DFT results

r2SCAN run on Y3NiGa3Si2 (P-62m), (10-10) surface, 5.9 Å film finished: density of states N(E) averaged over approximately EF ± 0.2 eV = 0.298 states/eV per atom